DFT results

compound; space group; functional; enthalpy of formation [eV atom⁻¹]
hexagonal Sb₃S₄; P6₃/m; SevenNet-l3i5 (machine-learned potential); -0.11
trigonal Zn₅Cd₂MgTe₈; P3m1; SevenNet-0 (machine-learned potential); -0.53